crystal  space group  case  functional  result
delafossite LuAgO2  R-3m  +1.5% uniaxial strain along [11-20]  GGA-PBEsol  energy relative to the unstrained cell 1.439 meV/atom; uniaxial stress, positive in tension 2.183 GPa
ordered Mg0.5Zn0.5O  P-6m2, No. 187  -  GGA-PBE  volume 12 Å³/atom
HfTaSe4  -  two-dimensional crystal, under an in-plane biaxial strain of -3%  GGA-PBE  density of states within about 0.2 eV of the Fermi level 0.374 states/eV per atom; energy relative to the unstrained cell 20.52 meV/atom; mean in-plane stress, positive in tension -3.006 N/m
Pb2SiSe4  P21/c, No. 14  ε_[001] = +3%, uniaxial  MS2  calculated smallest direct gap 1.889 eV
ordered In0.5Al0.5P0.5Sb0.5  P3m1, No. 156  -0.8% (10-10) biaxial strain  r²SCAN  volume 27 Å³/atom
Ni2TiAl  Fm-3m, No. 225  -  GGA-PBEsol  volume 12 Å³/atom
Cd3Be3S5Se  P3m1, No. 156  -  HSE06@PBE  calculated band gap 2.6 eV
WMoS4  -  sheet, +0.75% uniaxial strain along a shortest lattice vector  GGA-PBEsol  mean electron mass 0.40 m_e